First-principles data

Rb3FeO2 (P4_2/mnm, tetragonal), ion: Rb, by: vacancy by the learned potential PET-OMat (on structures that it relaxed and DFT didn't) → migration barrier for Rb by vacancies, by a learned potential 0.12 eV, migration barrier for Rb by vacancies in all three directions, by a learned potential 0.12 eV